compound; case; method; remark; result
CHCC on Al-terminated D0₂₃-ZrAl3(110); -; rev-vdW-DF2; -; "nearest surface Al distance from adsorbate C 2.05 Å; nearest surface Zr distance from adsorbate C 2.50 Å; largest C-C bond length inside the adsorbate 1.37 Å; length of the C–H bond in the adsorbed state 1.10 Å"
CH3CHCH adsorbed on Al/Cu-terminated η2-CuAl(001) (axes b < c < a); -; rev-vdW-DF2; -; "nearest surface Al distance from adsorbate C 2.04 Å; length of the C–H bond in the adsorbed state 1.10 Å; largest C-C bond length inside the adsorbate 1.51 Å"
adsorbed CH3 on CoAl(110) (mixed Al/Co termination, Al precoverage 14.3 nm⁻²); 0.91 nm² cell; rev-vdW-DF2; -; "nearest surface Al distance from adsorbate C 1.97 Å; length of the C–H bond in the adsorbed state 1.10 Å"
CHNH2/NiAl(100) (Al-terminated); -; rev-vdW-DF2; -; "nearest surface Al distance from adsorbate C 2.01 Å; nearest surface Al distance from adsorbate N 2.06 Å; length of the C–H bond in the adsorbed state 1.10 Å; length of the C–N bond in the adsorbed state 1.53 Å; length of the N–H bond in the adsorbed state 1.03 Å"
SiCHCH2 adsorbed on Al/Cu-terminated θ-CuAl2(101); -; rev-vdW-DF2; -; "nearest surface Al distance from adsorbate C 2.02 Å; nearest surface Cu distance from adsorbate C 2.35 Å; nearest surface Cu distance from adsorbate Si 2.40 Å; nearest surface Al distance from adsorbate Si 2.54 Å; maximum C-H bond length within the adsorbate 1.11 Å; C–C bond length in the adsorbate 1.52 Å"
C2H4 adsorbed on the bare (111) facet of Al; coverage 0.91 per nm², intact; RPBE; -; minimum C-Al distance between adsorbate C and surface Al 2.07 Å
adsorbed CN on IrAl(110) (mixed Al/Ir termination, Al precoverage 15.6 nm⁻²); 1.02 nm² cell; rev-vdW-DF2; the surface itself rearranges; "nearest surface Al distance from adsorbate C 1.95 Å; length of the C–N bond in the adsorbed state 1.17 Å"